Calculated properties

Q: What does rev-vdW-DF2 give for SiH3SiH2SiH2/CoSi2(110) with mixed Co/Si termination (remark: a bond is so stretched that an adsorbate may be little more than its pieces; some starts fell apart, so it may be short-lived)?
A: The d_min(Si_ads-Si_surf) is 2.34 Å, the nearest-neighbour Si_ads–Co_surf distance is 2.35 Å, the nearest-neighbour H_ads–Co_surf distance is 1.53 Å, the longest Si–H bond in the adsorbed species is 1.89 Å and the longest Si–Si bond in the adsorbed species is 2.47 Å.